First-principles data

At the LDA level, Hf1 Mo2 Se8 W1 (space group No. 25) (remark: doubtful: it includes the strain energy of another functional's geometry) shows an enthalpy of formation of -0.7 eV per atom.
According to r2SCAN, orthorhombic ordered Hf$_{0.5}$Zr$_{0.5}$SnO$_4$ (space group Pmm2, #25) has a mean electronic dielectric constant ε$_∞$ of 2.873 and a n$_∞$ (orientational average) of 1.695.
At the PBE+D3(BJ) level, a Sb-for-Te substitution in hexagonal ordered GaTe$_{0.5}$Se$_{0.5}$ (space group P$\bar{6}$m2, #187) (1 in 8) shows a unit cell dimension a of 3.931 Å, a c of 16.23 Å, a ⟨d⟩ from the doped site to its 3 NNs of 2.620 Å and a relative change in volume per atom of -1.028 %.
According to PBE, monoclinic Sb$_3$AsTa$_4$O$_{16}$ (space group P2, #3) has a density of 7.006 g/cm^3, an average distance from each atom to its closest neighbor of 1.945 Å, a unit cell dimension a of 5.604 Å, a unit cell dimension b of 5.030 Å, a c of 11.94 Å and a conventional unit-cell parameter β of 90.23 deg.
According to vdW-DF-cx, rhombohedral GeBi$_2$Te$_4$ (space group R$\bar{3}$m, #166) has a calculated minimum direct band gap of 0.515 eV. In the lab, it shows a band gap of 0.23 eV.
According to r2SCAN, a Cd-for-Ga substitution in trigonal ordered Ga$_{0.5}$Al$_{0.5}$BN$_2$ (space group P3m1, #156) (1 in 4) has a calculated energy separation between the highest filled and lowest empty states of 0.000 eV.
At the PBE level, the ε-cobalt monosilicide(001) surface (8.9 Å film) shows a work function Φ of 4.5 eV. Measurements on CoSi (P213) find a work function of 4.87 eV (polycrystal).
At the r2SCAN level, the monoclinic Ni$_3$Sn$_4$(001) surface (space group C2/m, #12) (15.0 Å film) shows a work function Φ of 4.4 eV.